Simulation summary

[HSE06] Au2InSb (space group R-3m): calculated band gap including spin-orbit coupling = 0.00 eV
[r2SCAN] Pd2Au (space group I4/mmm): calculated band gap including spin-orbit coupling = 0.00 eV
[r²SCAN+rVV10] Na3BaYb2BiSb2 (space group Amm2): calculated band gap including spin-orbit coupling = 0.00 eV
[r2SCAN] Rh2SnSb (space group Pmc21): calculated band gap including spin-orbit coupling = 0.00 eV
[r2SCAN] Ta4Nb3Au2 (space group C2/m): calculated band gap including spin-orbit coupling = 0.00 eV
[HSE06] BaZnBiF (space group P4/nmm): calculated band gap including spin-orbit coupling = 0.00 eV
[r2SCAN] MgRh2IrC (space group P4/mmm): calculated band gap including spin-orbit coupling = 0.00 eV
[r2SCAN] Zr3Ir2AuAl3 (space group P-62m): calculated band gap including spin-orbit coupling = 0.00 eV
[r²SCAN+rVV10] Ca2CuZn2Sb3 (space group P63/mmc): calculated band gap including spin-orbit coupling = 0.00 eV
[HSE06] Hf3Ni2Pd2As4 (space group Pm): calculated band gap including spin-orbit coupling = 0.00 eV
[r²SCAN+rVV10] KGaGeTe3 (space group Cmcm): calculated band gap including spin-orbit coupling = 0.00 eV
[HSE06] Ca5PbBr12 (space group C2/m): calculated band gap including spin-orbit coupling = 4.11 eV
[r2SCAN] Ti6VBi2 (space group P-62m): calculated band gap including spin-orbit coupling = 0.00 eV
[r²SCAN+rVV10] K4U3ZrSe8 (space group R-3m): calculated band gap including spin-orbit coupling = 0.00 eV
[r2SCAN] Ca2Ir3O9 (space group Im-3): calculated band gap including spin-orbit coupling = 0.00 eV
[HSE06] Ga27As26N (space group P1): calculated band gap including spin-orbit coupling = 0.97 eV
[r2SCAN] Fe2Ni9Sb (space group P4/mmm): calculated band gap including spin-orbit coupling = 0.00 eV
[r2SCAN] Li2AuVO2 (space group P-3m1): calculated band gap including spin-orbit coupling = 0.00 eV
[HSE06] GeTeSe (space group P21/m): calculated band gap including spin-orbit coupling = 0.20 eV
[HSE06] Ni7GeSb2P2 (space group I4/mmm): calculated band gap including spin-orbit coupling = 0.00 eV
[r2SCAN] Sr2Ir2InSi (space group P4mm): calculated band gap including spin-orbit coupling = 0.00 eV
[r2SCAN] FeIr (space group R-3m): calculated band gap including spin-orbit coupling = 0.00 eV
[r2SCAN] KPtS2O9 (space group P-1): calculated band gap including spin-orbit coupling = 0.00 eV
[r²SCAN+rVV10] Mn2CrTe6 (space group P-31m): calculated band gap including spin-orbit coupling = 0.00 eV